Computed values

crystal; space group; theory; remark; intrinsic conductivity normalised by the relaxation time τ at 300 K [×10¹⁸ per Ω m s]; intrinsic conductivity normalised by the relaxation time τ at 600 K [×10¹⁸ per Ω m s]; intrinsic conductivity normalised by the relaxation time τ at 900 K [×10¹⁸ per Ω m s]
Ga₂SrTe₄; No. 66; r2SCAN + SOC; The undoped crystal's own electrons and holes change the coefficient by 10 μV/K or more up to 10¹⁸ per cm³ at 600 K and up to 10¹⁹ at 900 K, and the second set's often at heavier doping and lower temperature too. Those values, of which some even have their sign reversed, hang on the gap, and on giving electrons and holes the same relaxation time. r2SCAN usually makes a gap too narrow. HSE06 gives these bands a gap of 0.85 eV; 5.5e-05; 0.026; 0.26